Computed values

Q: What does r²SCAN give for Si-III (-1% biaxial strain in the (111) plane)?
A: The energy relative to the unstrained cell is 2.542 meV/atom and the mean in-plane stress, positive in tension is -2.253 GPa.